First-principles data

Within hybrid DFT (HSE06), HgK2Te2 in C2/m is found to have a theoretical direct band gap of 2.428 eV and a hole eff. mass (directional harmonic avg.) of 1.017 m0.
Within hybrid DFT (HSE06), Ba2BiIrN in P4/mmm is found to have an average DOS within approximately ±0.4 eV of the Fermi level of 0.238 states/eV per atom.
Within GAM, a (100)-oriented surface of Au5Pd7 in C2/m (6.4 Å slab) is found to have a workfunction of 4.97 eV.
Within r2SCAN+D4, the (100) surface of Sr2Ag2In in C2/c (20.5 Å film) (remark: doubtful: it includes the strain energy of another functional's geometry) is found to have a γ_surf of 0.66 J m-2.
CoHgZr in P-62m was studied in DFT (r2SCAN) (remark: doubtful: the cell isn't fully relaxed), where its average DOS within approximately ±0.4 eV of the Fermi level equals 0.898 states/eV per atom, its DOS spin polarization near EF equals -24.67 %, its highest zone-center phonon frequency of the computed cell equals 292.8 cm⁻¹ and its largest on-site spin moment equals 1.615 μ_B.
Within DFT (PBEsol), a substitutional Cd impurity at the Pd site in B2 MnPd (1 out of 16) (remark: not the ground state) is found to have an average DOS within approximately ±0.4 eV of the Fermi level of 0.586 states/eV per atom, a DOS spin polarization near EF of -44.70 %, a total spin magnetic moment of the cell of 69.73 μ_B and a largest on-site spin moment of 3.973 μ_B.
Within hybrid DFT (HSE06), Cd4S5Zn in R3m is found to have a theoretical band gap Eg of 2.19 eV.
Within r2SCAN+rVV10, Fe substituting for Co (site 1 of 3) in UCo3 in C2/m (1 in 27) is found to have an energy of substitution of 0.53 eV.
CaInPt2 in P63/mmc was studied in DFT (PBEsol), where its average volume per atom equals 19.9 Å³ per atom.
A 2D slab of I2OTa was studied in r2SCAN+D3(BJ)-ATM, where its CBM depth below vacuum equals 4.03 eV.
A substitutional Bi impurity at the Sn site in LaPt3Sn in P2 (1 out of 6) was studied in SCAN+rVV10, where its average DOS within approximately ±0.4 eV of the Fermi level equals 0.392 states/eV per atom.
Within DFT (r2SCAN), a (001)-oriented slab of SiTaZr (thickness t ≈ 7 Å (ordered-cell indices), Hf substitution at the outermost Zr sites) is found to have a workfunction of 3.26 eV.